formula; space group; system; theory; work function [eV]
(100)-oriented Hf2GeSi3 surface; No. 5; 4.4 Å thick; r²SCAN; 4.15